crystal  case  functional  remark  ΔEr for non-interacting reactants going to non-interacting products [eV]
amorphous Al2O3 film surface with an areal OH density of 7.2/nm²  reaction Mo(C6H6)2 → Mo(C6H6)* + C6H6 at a full inhibitor layer of acetic acid (bound by AcOH + OH* → C2H3O2* + H2O; 5.4 per nm²), 1.11 nm² supercell  r²SCAN+rVV10  not checked against measurements; a structure isn't fully relaxed; one patch of a glass that a learned potential made; the reference layer relaxed to a lower form; the separated products may be too high; the slab has a lower form  3.12